DFT results

r2SCAN run on Pb2Re2O9 in I-4 finished: mean atomic volume = 19.9 A^3/atom
Meep, on r²SCAN run on W23Si44Bi8As2 in C2/m finished: ER of the wire-grid polarizer (WGP) at 365 nm = 48.2 dB, 365 nm transmittance as a wire-grid polarizer = 60 %
anisotropic Eliashberg theory in r²SCAN run on LaNiGa2 in C2/m finished: anisotropic Eliashberg Tc (r2SCAN) = 5.3 K
r²SCAN+rVV10 run on GaIrSe3 in R3m finished: calculated density = 7.56 g/cc, E_coh = 4.25 eV/atom